Computed values

Task: estimate the r2SCAN+rVV10 result for luzonite-type In$_{3}$GaAs$_{4}$ (100) (P$\bar{4}$3m, no. 215).
Answer: surface energy 0.91 J/m2

Q: What does r2SCAN meta-GGA give for the (31-1) surface of Sr3Al2Ge4 (C2/m)?
A: The surface energy is 0.70 J/m2.